{"formula": "Si(110) with one H on every top Si atom after H→F exchange of 0.8 per nm²", "case": "1.25 nm² supercell", "xc": "HSE06//r2SCAN+rVV10", "remark": "r2SCAN+rVV10 missed its lab check on level shifts", "shift of the vacuum level from the unmodified surface, relative to the potential deep in the slab [eV]": 0.15}
{"formula": "initially clean m-HfO2(-111) after O → 2 F exchange at 3.1 O sites per nm²", "case": "1.31 nm² supercell", "xc": "rev-vdW-DF2//r2SCAN+rVV10", "shift of the vacuum level from the unmodified surface, relative to the potential deep in the slab [eV]": 0.52}